A defect pair of substitutional N and substitutional Be in C (space group Fd-3m, no. 227) (charge +1, spin 1, about C3v symmetry, nucleus: C with 3 C at 1.49 to 1.51 Å and 1 Be at 1.71 Å, with the most spin, mean of 3 alike) was studied in HSE, where its isotropic ¹³C hyperfine coupling constant equals 27.8 MHz, its axial component b of the carbon-13 hyperfine tensor (A∥ = a + 2b) equals 16.8 MHz, its Voronoi spin population of the atom equals 0.271 electrons, its N_s↑ − N_s↓ in the atom's PAW sphere equals 0.013 electrons and its p-orbital spin population in the atom's PAW sphere equals 0.184 electrons.